Calculations on a free-standing [100] nanowire (d = 0.43 nm) of copper dialuminide (space group No. 140) (6 atoms per repeat, as Al4Cu2) with RPBE on rescaled r2SCAN geometries (remark: not checked against measurements; partly reconstructed from the ideal cut) yield an energy per atom relative to the bulk crystal at 0 K of 1.086 eV/atom and a (E − E_bulk)/A at 0 K (A the nominal surface area) of 1.25 J m⁻².
Calculations on a full inhibitor layer of 1,2,4-triazole (bound by triazole + OH* → C2H2N3* + H2O) on SiOCH, modeled as methylated amorphous SiO₂ with 2.8 Si-CH₃ and 1.4 OH per nm² (1.45 nm² cell, 0.7 molecules per nm²) with r2SCAN+rVV10 (remark: another form might fill its gaps; one patch of a glass that a learned potential made; the slab may have a lower form; this layer may not form) yield an average N-Si bond length to the surface of 1.75 Å, an average Bader charge on each molecule's largest adsorbed fragment of -0.82 e and a change in the cell's dipole moment from the uninhibited surface (positive if its positive end points outward) of -0.19 e Å.
With transition-state theory on r2SCAN+rVV10, we obtain for the reaction O-H* + MoO2(acac)2 → O-MoO(OH)(acac)2* (MoO2(acac)2 = bis(acetylacetonato)dioxomolybdenum) on amorphous MoO3 with 4.1 OH per nm² (a model of molybdenum's native oxide) (1.46 nm² cell, gas at 10 Pa) (remark: this method missed its lab check on sticking probabilities; an upper limit; from a constrained structure, not a true saddle; one patch of a glass that a learned potential made; with estimated vibrations) a log10 of the prefactor of the reaction from the adsorbed state in s⁻¹ at 250 °C of 11.1 and a log10 of the first-order rate constant for reaction of the adsorbed species, in s⁻¹, at 250 °C of 2.8.
Calculations on a Si atom (bonded to 2 O at 1.61 to 1.63 Å and 2 C at 1.89 to 1.92 Å; bonded to the added C; 0.8 Å into the amorphous SiO2 from the interface) at interstitial C (charge 0; 0.8 Å into the amorphous SiO2 from the interface) in a stack of SiO2 on 4H-SiC(11-20) with HSE06 ΔSCF (remark: atoms' shifts narrowly missed their lab check; one small model of the interface; atoms move off their sites; the frozen core made Si's shifts 12% too large in test molecules) yield a Si 2p CLS vs. the same atom with the defect absent of -0.48 eV.
With detailed balance with unit sticking on rev-vdW-DF2, we obtain for SiClF₃ adspecies on the Si-terminated (011) surface of IrSi (cell axes b < a < c) (remark: this method missed its lab check on binding energies) a desorption rate constant at 200 °C, log10(k/s⁻¹) of 12.9, a desorption rate constant at 300 °C, log10(k/s⁻¹) of 13.3 and a desorption rate constant at 400 °C, log10(k/s⁻¹) of 13.5.
With harmonic transition-state theory on r2SCAN+rVV10//rev-vdW-DF2, we obtain for the reaction Ru(dmbd)(CO)2* → Ru(dmbd)(CO)* + CO* on Ru(10-15) (dmbd: 2,3-dimethylbutadiene) (remark: the same calculation in rev-vdW-DF2 missed its lab check on barriers; a bond is so stretched that an adsorbate may be little more than its pieces; the barrier may be far too high, as the path may not begin at the reactant's lowest pose; the path may not begin at the reactant's pose) a log10 kf(200 °C) in s⁻¹ of 6.3, a log10 kf(300 °C) in s⁻¹ of 7.3 and a log10 kf(400 °C) in s⁻¹ of 8.1.
Calculations on a surface Ni atom (bonded to 4 Si, and to As of the adsorbate; 0.2 Å above the adsorbate-free surface's top heavy atom) beside intact adsorbed AsH3 on clean (010) face of orthorhombic NiSi (Pnma, shortest axis b) (coverage 0.89 per nm²) with r2SCAN ΔSCF on r2SCAN+rVV10 geometries (remark: its lab check passed, but had no case like this; the thin slab distorts; the surface is metastable, as it has a lower form; at best metastable, as a reacted form is lower) yield a nickel 2p3/2 core-electron binding energy shift (ΔCEBE) from the same level in the substrate of -0.55 eV, an initial-state part of BE(Ni 2p3/2) − BE(substrate Ni 2p3/2) of -0.55 eV and a final-state term of ΔEB(Ni 2p3/2) relative to the substrate peak of 0.00 eV.
Calculations on CH₃CHOH adsorbed on the Mo(110) surface precovered with 5.3 × 10^14 Br atoms/cm² (1.12 nm² cell) with rev-vdW-DF2 (remark: the layer rearranges into a higher form than its reference, and a lower one may exist) yield a d(C_ads–Mo_surf), shortest of 2.29 Å, a d(H_ads–Mo_surf), shortest of 1.96 Å, a d(O_ads–Mo_surf), shortest of 2.28 Å, a largest C-H bond length inside the adsorbate of 1.16 Å, a C–C bond length in the adsorbate of 1.52 Å and a d(C–O) in the adsorbate of 1.50 Å.